DFT results

Mo at the (10-12)[1-210] symmetric tilt grain boundary in hcp Ru, substituting for Ru, 2.92 solute atoms per nm²
functional: PBEsol + Landauer transport
remark: the same calculation in r2SCAN missed its lab check on pure metals' clean boundaries; may not be converged
specific resistance added to the clean boundary's: -0.007 fΩ m²
specific resistance: 0.537 fΩ m²
mean electron reflection probability: 48.2 %
Landauer conductance per area: 0.8966 ×10¹⁵ S/m²

P at the Σ3 (111)[1-10] symmetric tilt grain boundary (coherent twin) in fcc Cu, substituting for Cu, 6.02 solute atoms per nm²
functional: r2SCAN + Landauer transport
remark: this method missed its lab check on pure metals' clean boundaries; the solute hardly binds there; the solute's site lies off the boundary plane; may not be converged
specific resistance added to the clean boundary's: 0.293 fΩ m²
specific resistance: 0.319 fΩ m²
mean electron reflection probability: 26.2 %
Landauer conductance per area: 0.8233 ×10¹⁵ S/m²

Sn at the Σ5 (310)[001] symmetric tilt grain boundary in fcc Rh, substituting for Rh, 4.38 solute atoms per nm²
functional: PBEsol + Landauer transport
remark: the same calculation in r2SCAN missed its lab check on pure metals' clean boundaries; the solute changed the boundary's structure; may not be converged
specific resistance added to the clean boundary's: 0.095 fΩ m²
specific resistance: 0.638 fΩ m²
mean electron reflection probability: 60.0 %
Landauer conductance per area: 0.9397 ×10¹⁵ S/m²

carbon interstitial at the 40.5° asymmetric Σ23 grain boundary (5 -14 3)/(-5 -13 6) in body-centered cubic molybdenum, site ranked 78 of 82 from the most stable by a learned potential, 0.66 solute atoms per nm²
functional: PBEsol + Landauer transport
remark: the same calculation in r2SCAN missed its lab check on pure metals' clean boundaries
specific resistance added to the clean boundary's: 0.087 fΩ m²
specific resistance: 0.978 fΩ m²
mean electron reflection probability (incident from the (5 -14 3) grain): 55.4 %
mean electron reflection probability (incident from the (-5 -13 6) grain): 54.9 %
Landauer conductance per area: 0.5635 ×10¹⁵ S/m²

W at the Σ5 (310)[001] symmetric tilt grain boundary in fcc Ir, substituting for Ir, 4.28 solute atoms per nm²
functional: r2SCAN + Landauer transport
remark: this method missed its lab check on pure metals' clean boundaries; may not be converged
specific resistance added to the clean boundary's: 0.184 fΩ m²
specific resistance: 0.973 fΩ m²
mean electron reflection probability: 66.5 %
Landauer conductance per area: 0.6837 ×10¹⁵ S/m²

interstitial C at the asymmetric 52.2° grain boundary (3 -4 0)/(2 -11 10) (Σ75) in CsCl-type NiAl, site ranked 98 of 108 from the most stable by a learned potential, 0.81 solute atoms per nm²
functional: LAK + Landauer transport
remark: the same calculation in r2SCAN missed its lab check on pure metals' clean boundaries; may depend on the cell's size; may not be converged
specific resistance added to the clean boundary's: 0.131 fΩ m²
specific resistance: 0.909 fΩ m²
mean electron reflection probability (incident from the (3 -4 0) grain): 48.1 %
mean electron reflection probability (incident from the (2 -11 10) grain): 48.6 %
Landauer conductance per area: 0.5319 ×10¹⁵ S/m²

tin replacing aluminum at a Σ5 (310)[001] symmetrical tilt boundary in CsCl-structured RuAl, 1.18 solute atoms per nm²
functional: LAK + Landauer transport
remark: the same calculation in r2SCAN missed its lab check on pure metals' clean boundaries; may not be converged
specific resistance added to the clean boundary's: 0.080 fΩ m²
specific resistance: 2.65 fΩ m²
mean electron reflection probability: 77.5 %
Landauer conductance per area: 0.2925 ×10¹⁵ S/m²

fluorite CoSi2 Σ11 (113)[1-10] STGB containing Cl substituted for Co, 1.07 solute atoms per nm²
functional: PBEsol + Landauer transport
remark: the same calculation in r2SCAN missed its lab check on pure metals' clean boundaries
specific resistance added to the clean boundary's: 0.27 fΩ m²
specific resistance: 2.12 fΩ m²
mean electron reflection probability: 63.3 %
Landauer conductance per area: 0.2978 ×10¹⁵ S/m²